DFT results

* orthorhombic yttrium iridium germanide YIrGe (#62), neutral vacant Ir site (VIr), 24-atom cell, chemical potentials of the pure elements: BEEF-vdW (remark: doubtful: it includes the strain energy of another functional's geometry) ΔEf 2.03 eV
* Mg14GaSn (P-6m2), neutral Mg vacancy (next to 2 Ga and 10 Mg), 32-atom cell, from the pure elements: PET-OMat-S (machine-learned potential) ΔEf 0.68 eV
* orthorhombic hafnium titanium nitride HfTi2N4 (#63), neutral He interstitial (He_i), 42-atom cell, chemical potentials of the pure elements: r2SCAN+SOC (remark: doubtful: it includes the strain energy of another functional's geometry) ΔEf 3.64 eV
* orthorhombic Hf-In compound Hf5In3 (#65), neutral vacant In site (VIn) (next to 10 Hf and 2 In), 32-atom supercell, Hf-rich conditions: r2SCAN ΔEf 2.68 eV
* tetragonal niobium molybdenum nitride NbMoN (#129), neutral vacant Nb site (VNb), 24-atom cell, chemical potentials of the pure elements: LDA (remark: doubtful: it includes the strain energy of another functional's geometry) ΔEf 3.67 eV
* MgCd5Te6 (P2), neutral Cd-on-Te antisite (next to 4 Cd), 24-atom cell, from the pure elements: MS-PBEl (remark: doubtful: it includes the strain energy of another functional's geometry) ΔEf 2.81 eV
* tetragonal Hf-Nb-Al compound Hf2NbAl (#123), neutral Al-on-Hf antisite defect (AlHf), 32-atom cell, chemical potentials of the pure elements: PBEsol ΔEf -0.40 eV
* monoclinic Mg-Y-Au-Zn compound Mg2Y3Au3Zn (#8), neutral Au-on-Mg antisite defect (AuMg), 27-atom cell, chemical potentials of the pure elements: SevenNet-l3i5 (machine-learned potential) ΔEf -0.42 eV
* hexagonal SrRh6GeAs3 (#187), neutral Sr self-interstitial (Sr_i), 33-atom cell, chemical potentials of the pure elements: HSE06 (remark: doubtful: it includes the strain energy of another functional's geometry) ΔEf 6.66 eV
* orthorhombic yttrium zirconium nitride YZr3N4 (#65), neutral vacant Zr site (VZr) (site 1 of 2), 32-atom cell, chemical potentials of the pure elements: SevenNet-0 (machine-learned potential) ΔEf 4.03 eV
* SnTiNb2S8, neutral S vacancy (site 6 of 8) in a sheet, 36-atom cell, from the pure elements: PET-MAD-S 1.6 (machine-learned potential) ΔEf 1.15 eV
* rhombohedral ScHCl (#166), neutral vacant Cl site (VCl), 24-atom cell, chemical potentials of the pure elements: r2SCAN+D3(BJ) ΔEf 4.65 eV